Simulation summary

DFT-PBEsol run on low-cristobalite SiO2(101) (single-silanol coverage: 4.9 nm⁻²), band of the rock of CH3 bonded to Si (the 3rd highest in wavenumber of 3 such; one mode per cell) at the reacting site before the step O-SiMe3* + [AlMe2(OiPr)]2 → O-Al2Me3(OiPr)2* + SiMe4 (earlier: SiMe3(NMe2) binds at O-H and loses NMe2 as HNMe2), cell area 1.6 nm² (remark: not checked against measurements; less sure, as it couples to atoms that were held) finished: infrared intensity (per cell, field normal to the surface) = 0.0 km/mol
rev-vdW-DF2 run on hydroxylated m-HfO2(001) (7.6 μ-OH per nm²), band of the antisymmetric Hf-O stretch of O bonded to three Hf (mixed with the skeletal bend at Hf bonded to six O; skeletal bend at Hf bonded to seven O; the higher in wavenumber of 2 such; one mode per cell) at the reacting site before the step O-H* + O-HfCl3* → (O)2HfCl2* + HCl (earlier: HfCl4 binds at O-H and loses Cl as HCl; one surface proton had also moved), cell area 1.1 nm² (remark: not checked against measurements) finished: infrared intensity (per cell, field normal to the surface) = 68 km/mol
r2SCAN+rVV10 run on clean InP(110), band of the antisymmetric Hf-Cl stretch of Cl bonded to Hf and In (one mode per cell) at the reacting site after the step HfCl4 → HfCl3* + Cl*, cell area 1.5 nm² (remark: not checked against measurements; noisy force constants; the product may have lower forms) finished: infrared intensity (per cell, field normal to the surface) = 0.7 km/mol
r2SCAN+rVV10 run on clean Ge(001)-2×1, band of the Si-H stretch of SiH2 bonded to C and Ge (2 modes per cell) at the reacting site after the step SiH3CH3(g) → SiH2CH3* + H* (at the two atoms of one dimer (bare Ge and bare Ge)), 2.6 nm² cell (remark: not checked against measurements; the product may have lower forms) finished: infrared intensity (per cell, field normal to the surface) = 25 km/mol